Simulation summary

GaB2NAs2 [P3m1], neutral B vacancy (next to 1 N), 54-atom cell, from the pure elements; r2SCAN (remark: doubtful); formation energy: 2.32 eV
Fe$_5$Pd$_7$ [C2/m]; LDA; DOS near E$_F$ (about ±0.4 eV): 0.878 states/eV per atom; degree of spin polarisation around E$_F$: -57.28 %; largest single-site spin moment (m$_{max}$): 3.183 μB
ZrTaCoSi2 [I-4m2]; HSE06; DOS near E$_F$ (about ±0.4 eV): 0.357 states/eV per atom; degree of spin polarisation around E$_F$: 11.47 %; largest single-site spin moment (m$_{max}$): 1.877 μB
ZrRuAl [P-62m], (10-10) surface, 21.0 Å film; HSE12s (remark: doubtful: it includes the strain energy of another functional's geometry); specific surface energy: 1.90 J/m²
Pt$_8$In$_2$P [P4/mmm], neutral P-on-Pt antisite defect (site 3 of 3), 33-atom supercell, referenced to the pure elements; r2SCAN; formation energy: 1.58 eV
CsNiI$_3$(10$\bar{1}$0) slab [P6$_3$/mmc], 20.5-Å-thick slab; r2SCAN (remark: not the ground state); total magnetic moment per atom: 0.40 μB per atom
MgPbSe$_2$(11$\bar{2}$0) slab [R3m], 6.0-Å-thick slab; PBEsol; valence band maximum below the vacuum level: 5.05 eV
Cs$_3$RbTeSSe$_4$ [Cm]; HSE06; calculated E$_{gap}$: 1.83 eV
MgLa2P2, (100) film, about 12 Å thick (on the ordered crystal's own axes), with Sm for the outermost La; PBEsol; mean nearest-neighbor separation: 2.780 angstrom; thickness excluding van der Waals radii: 10.09 angstrom; d$_{NN}$ between a substituted site and the rest of the film: 2.883 angstrom
HfMoAs [P31m], neutral H interstitial, 27-atom supercell, referenced to the pure elements; PBEsol; formation energy: -0.16 eV
ZrTe2 [R-3m], sheet, 1 layer; r2SCAN+D3(BJ); workfunction: 4.92 eV
RhCo$_6$Pt [P4/mmm], neutral Pt vacancy, 32-atom supercell, referenced to the pure elements; r2SCAN; formation energy: 2.45 eV
Mg3TiNi4 [P4/mmm], (110) surface, 10.5 Å film; AM05 (remark: doubtful: it includes the strain energy of another functional's geometry); specific surface energy: 1.70 J/m²
alpha-SrSiO$_3$ [C2/c], substitutional In on the Sr site (site 2 of 2), 1-in-6 replacement; r2SCAN; total spin magnetic moment of the cell: 1 μB; largest single-site spin moment (m$_{max}$): 0.233 μB
Cr$_2$FePt$_9$ [P4/mmm], neutral Pt-on-Cr antisite defect, 48-atom supercell, referenced to the pure elements; SevenNet-l3i5 (machine-learned potential); formation energy: 1.38 eV
CuRuBr$_6$ [C2/m], free-standing 2D crystal, 2-layer slab; r2SCAN+D3(BJ) (remark: doubtful); cleaving energy: 0.26 J/m²
MgSc2In [Fm-3m], neutral Mg-on-Sc antisite, 32-atom cell; LDA; DOS near E$_F$ (about ±0.4 eV): 0.787 states/eV per atom
Y$_2$PtCu$_4$Ga$_3$ [P$\bar{4}$m2], neutral Ga-on-Y antisite defect, calculated in a cell of 30 atoms; r2SCAN+SOC; DOS near E$_F$ (about ±0.4 eV): 0.451 states/eV per atom
MgZnS2 [P-4m2], neutral Zn vacancy, under +1.5% of biaxial strain in the (001) plane, 32-atom cell; PBEsol (remark: doubtful: the moment doesn't fit the electron count, so bands are partly filled on this k-mesh); calculated largest gap near E$_F$: 2.438 eV; calculated occupied-unoccupied gap: 0.000 eV
Pb2AuI7 [P-1]; PBEsol; bulk modulus K: 14 GPa
SnSi$_2$Ge$_3$ [C222$_1$]; PBEsol; bulk modulus K: 71 GPa
WRh3 [P63/mmc], Cr substituting for W, 1 in 6; r2SCAN+rVV10; substitution energy E$_{sub}$: 0.58 eV
Y$_2$Rh$_5$P$_2$ [P4/mmm], neutral Y vacancy (16-fold site), 36-atom supercell, referenced to the pure elements; HSE06 (remark: doubtful: it includes the strain energy of another functional's geometry); formation energy: 5.30 eV
Lu$_2$Te$_3$(001) slab [Fddd], 12.6-Å-thick slab; r2SCAN; calculated E$_{gap}$: 1.47 eV
NiAu4Cu5 [P4/mmm], (110) surface, 4.1 Å film; PBEsol; workfunction: 5.21 eV
HfTiN(001) slab [C2/m], 9.7-Å-thick slab; HSE06; DOS near E$_F$ (about ±0.2 eV): 0.625 states/eV per atom
In$_2$PAs [P3m1], neutral In-on-As antisite defect, calculated in a cell of 36 atoms; r2SCAN; average outward relaxation of the first-neighbor shell around the defect: 0.227 angstrom; maximum displacement of a host atom from its unrelaxed position: 0.232 angstrom
D03-ordered Fe$_3$Al, substitutional Mo on the Al site, 1-in-8 replacement; SCAN+rVV10 (remark: doubtful); DOS near E$_F$ (about ±0.4 eV): 0.762 states/eV per atom; degree of spin polarisation around E$_F$: -49.77 %; total spin magnetic moment of the cell: 58.15 μB; largest single-site spin moment (m$_{max}$): 2.601 μB
YRhAl4Ge2 [R-3m], (11-20) surface, 6.1 Å film; HSEsol (remark: doubtful: it includes the strain energy of another functional's geometry); specific surface energy: 1.46 J/m²
HfFeNi$_4$ [R3m]; HSE06; DOS near E$_F$ (about ±0.4 eV): 0.385 states/eV per atom; degree of spin polarisation around E$_F$: -3.25 %; largest single-site spin moment (m$_{max}$): 3.221 μB; enthalpy of mixing ΔH$_{mix}$ from the F$\bar{4}$3m end members HfFe$_5$ and HfNi$_5$: -23.02 meV per atom
YTiNbIr$_2$(100) slab [I$\bar{4}$m2], 4.3-Å-thick slab; LDA (remark: doubtful: it includes the strain energy of another functional's geometry); specific surface energy: 2.02 J/m²
GeS$_2$ [Fdd2], substitutional Sn on the S site (site 1 of 3), 1-in-24 replacement; HSE06; lattice parameter a: 10.91 angstrom; length of lattice vector b: 23.19 angstrom; unit cell dimension c: 8.265 angstrom; ⟨d$_{NN}$⟩ (dopant site, 2-fold coordination): 2.773 angstrom; ΔV$_{atom}$/V$_{atom}$: 0.476 %